Calculated properties

At the DFT-r2SCAN level, trigonal K$_2$Al$_2$Sb$_2$O$_7$ (space group #164) shows a density of 3.64 g/cm³, an energy above competing phases of -44 meV/atom and a cohesive energy of 4.94 eV/atom.
According to DFT-r2SCAN, hexagonal TaSi$_2$ has a density of 9.11 g/cm³, an energy above competing phases of -104 meV/atom, a cohesive energy of 6.22 eV/atom and a states at Fermi level of 0.31 per eV per atom. In experiments on it, the density is 9140 kg/m³ (C40).
According to DFT-r2SCAN, cubic Nd$_2$Pt$_2$O$_7$ (space group #227) has a density of 9.26 g/cm³ and an energy above competing phases of -75 meV/atom.
According to revTPSS, C14 TiZn2 (space group P63/mmc) has a density of 6.84 g/cm³ and a states at Fermi level of 0.57 per eV per atom.
At the DFT-r2SCAN level, MnPd5Zn2 (space group I4/mmm) shows a density of 10.33 g/cm³, an energy above competing phases of 1 meV/atom, a cohesive energy of 3.84 eV/atom and a states at Fermi level of 0.20 per eV per atom.
According to DFT-PBEsol, tetragonal Mn$_2$RhPb (space group #119) has a density of 11.32 g/cm³, an energy above competing phases of 302 meV/atom and a states at Fermi level of 0.71 per eV per atom.
According to r²SCAN+rVV10, monoclinic (NH$_4$)$_2$(HSO$_4$)(H$_2$PO$_4$) (space group #4) has a density of 1.89 g/cm³, an energy above competing phases of 8 meV/atom and a cohesive energy of 3.98 eV/atom.
At the DFT-r2SCAN level, orthorhombic Nd$_2$Cu$_2$Hg (space group #65) shows a density of 9.04 g/cm³, an energy above competing phases of 6 meV/atom and a states at Fermi level of 0.81 per eV per atom.